Simulation summary

With r2SCAN+rVV10, we obtain for a Co substitutional on Mn in Ti2MnOs (#225) (1 in every 8 substituted) (remark: doubtful) a net spin moment of the cell of 3.92 μB.
Calculations on a neutral S vacancy in Mo4SSe4Te3 (#156) (48-atom simulation cell) with PBE+D3(BJ) (remark: doubtful) yield a net spin moment of the cell of 0.250 μB and a largest spin moment on one atom of 0.059 μB.
Calculations on a neutral Y-on-In antisite in Y3InC (#221) (35-atom simulation cell) with LDA (remark: doubtful: the moment doesn't fit the electron count, so bands are partly filled on this k-mesh) yield a net spin moment of the cell of 3.206 μB and a largest spin moment on one atom of 0.962 μB.
Calculations on a neutral Ag vacancy (site 2 of 3) in Li3Ag3Cl5Br (P3m1) (36-atom cell) with PBEsol yield a net spin moment of the cell of 0.996 μB and a largest spin moment on one atom of 0.091 μB.